Simulation summary

compound  system  theory  remark  vacuum potential energy step change from the unmodified surface, relative to the deep-slab potential [eV]
a rearranged form of hydroxylated tetragonal SrTiO3(001), SrO-ended, with OH that bridge two Sr and lattice OH, after replacing 1.7 OH per nm² by F  1.21 nm² cell  RPBE//r2SCAN+rVV10  -  0.54
GaN(10-10), with one OH on each top Ga and one H on each top N, after replacing 6.1 OH per nm² by Br  0.99 nm² cell  r2SCAN+rVV10  -  1.07
germanium (100)-(2×1) with a single hydrogen on each dimer atom, after 0.8 H per nm² are replaced by bromine  1.28 nm² supercell  HSE06//r2SCAN+rVV10  r2SCAN+rVV10 missed its lab check on level shifts  0.31